Simulation summary

According to HSE, H_{i}^{0} in NiBi2PtO6 (R3, #146) (supercell of 30 atoms) has a maximum host-atom displacement of 0.796 Å.
According to r²SCAN, C_{i}^{0} in MoNiB2 (P2_1/m, #11) (supercell of 32 atoms) has a maximum host-atom displacement of 0.235 Å.
According to r²SCAN, a neutral H interstitial in ZrTiMoIr (F-43m) (32-atom cell) has a maximum host-atom displacement of 0.119 Å.
At the r²SCAN+rVV10 level, Cu_{i}^{0} in TaWSSe3 (P-3m1, #164) (supercell of 36 atoms) shows a maximum host-atom displacement of 0.185 Å.
According to r²SCAN, P_{i}^{0} in In3Al5PAs7 (Pm, #6) (supercell of 32 atoms) has a maximum host-atom displacement of 0.673 Å.
At the r²SCAN level, O_{i}^{0} in MgVGaO4 (Imma, #74) (supercell of 28 atoms) shows a maximum host-atom displacement of 0.611 Å.
At the r²SCAN level, a neutral C interstitial in YPt2B2C (I4/mmm) (30-atom cell) shows a maximum host-atom displacement of 0.625 Å.
At the r²SCAN level, a neutral H interstitial in Ca2Pt3Zn (R-3m) (24-atom cell) shows a maximum host-atom displacement of 0.132 Å.
At the r²SCAN level, V_{Cu}^{0} in Ta4Cu3 (P6/mmm, #191) (supercell of 28 atoms) shows a maximum host-atom displacement of 0.048 Å.
According to r²SCAN, Se_{i}^{0} in ScGeSe (P4/nmm, #129) (supercell of 24 atoms) has a maximum host-atom displacement of 1.012 Å.
According to r²SCAN, a neutral Xe interstitial in NaHgSe (C2/m) (24-atom cell) (remark: doubtful: the cell, or its vacuum, may be too small for this result) has a maximum host-atom displacement of 2.482 Å.
At the r²SCAN level, K_{i}^{0} in KSe (dipotassium diselenide) (P-62m, #189) (supercell of 36 atoms) shows a maximum host-atom displacement of 0.360 Å.
According to GGA-PBEsol, H_{i}^{0} in TaMn2Ga (Fm-3m, #225) (supercell of 32 atoms) has a maximum host-atom displacement of 0.103 Å.
At the r²SCAN level, Cu_{i}^{0} in GaAlSb2 (R3m, #160) (supercell of 32 atoms) shows a maximum host-atom displacement of 0.108 Å.
According to r²SCAN, a neutral Pt interstitial in RaPtBiO6 (P312) (27-atom cell) has a maximum host-atom displacement of 0.199 Å.
According to r²SCAN, a neutral O interstitial in Ti4Co7Ge6 (Im-3m) (34-atom cell) has a maximum host-atom displacement of 0.198 Å.
At the HSE level, O_{i}^{0} in SrMnTeO6 (P312, #149) (supercell of 27 atoms) shows a maximum host-atom displacement of 0.224 Å.
According to r²SCAN, Ca_{i}^{0} in CaPtPdAl2 (P4/nmm, #129) (supercell of 30 atoms) has a maximum host-atom displacement of 2.396 Å.
According to r²SCAN, H_{i}^{0} in Mg2ZnO3 (P-3m1, #164) (supercell of 24 atoms) has a maximum host-atom displacement of 0.436 Å.
According to r²SCAN, a neutral Zn-on-Sr antisite (12-fold site) in SrCa3Zn (Cm) (30-atom cell) has a maximum host-atom displacement of 0.564 Å.
According to r²SCAN, a neutral N interstitial in Ca2PtAu (Fm-3m) (32-atom cell) has a maximum host-atom displacement of 0.470 Å.
According to r²SCAN, C_{i}^{0} in La2H5 (I4_1/amd, #141) (supercell of 28 atoms) has a maximum host-atom displacement of 0.283 Å.
At the r²SCAN level, C_{i}^{0} in CoNi7 (P-6m2, #187) (supercell of 24 atoms) shows a maximum host-atom displacement of 0.099 Å.
At the r²SCAN+rVV10 level, Tl_{i}^{0} in Tl3SCl (C2/m, #12) (supercell of 30 atoms) shows a maximum host-atom displacement of 1.263 Å.